First-principles data

With TM, we obtain for InGa3NAs3 (Pm) (+3% biaxial strain in the (010) plane) an electronic density of states near the Fermi level (within about 0.2 eV) of 0.075 states/eV per atom.
Calculations on HfNbPd4 (Pmmm, No. 47) (on the lattice of TaNbPd4) with r2SCAN yield an EPC constant λ of 0.413 and a mean free path of electrons at 300 K of 7.282 nm.
Calculations on Rb2SiF2Cl4 (C2/m, No. 12) with WC yield an average volume per atom of 24.3 Å³/atom.
Calculations on V7Mo (I4/mmm, No. 139) with OFR2 yield an average volume per atom of 13.4 Å³/atom.
Calculations on Zr3Ta6B2C (C2/m, No. 12) with PBEsol yield an average volume per atom of 16.4 Å³/atom.
With r2SCAN+D3(BJ), we obtain for α-SnO (P4/nmm) (-2% uniaxial strain along [110]) a lattice constant a of 3.758 Å, a unit-cell parameter c of 4.816 Å, a density ρ of 6.579 g/cc, an average nearest-neighbor distance of 2.207 Å, a minimum distance from O to its nearest neighbors of 2.207 Å and a largest O–ligand distance in the first coordination shell of 2.207 Å. Experiment gives unstrained SnO (tP4, P4/nmm) a = 3.81 Å. Experiment gives unstrained SnO (tetragonal, P4/nmm) a density of 6.446 g/cm³ (273 K).
With r2SCAN, we obtain for VMo (Cmmm, No. 65) an electronic density of states near the Fermi level (within about 0.4 eV) of 0.901 states/eV per atom.
With PBEsol, we obtain for Mn2Ge (P63/mmc, No. 194) (+0.5% biaxial strain in the (0001) plane) (remark: without LO-TO splitting) an ω_max(Γ) of 298 cm^-1.
With PET-OMat-S (machine-learned potential), we obtain for NiAs-type BaO (P63/mmc, No. 194) (-2.4% uniaxial strain along [1-100]) a lowest zone-center optical phonon frequency (negative if imaginary) of 78.29 cm^-1.
Calculations on Cs2AuH (R-3m, No. 166) with PBEsol yield a lowest zone-center optical phonon frequency (negative if imaginary) of 41.81 cm^-1, an orientationally averaged electronic relative permittivity ε_r,∞ of 4.052 and a directionally averaged long-wavelength refractive index of 2.013.
With PBEsol, we obtain for SrAgRhH6 (F-43m, No. 216) an electron effective mass m* of 0.55 m0.
With HSE06, we obtain for K2SrCd2S4 (C2/m, No. 12) (on the lattice of K2SrZn2S4) a lowest zone-center optical phonon frequency (negative if imaginary) of 43.82 cm^-1.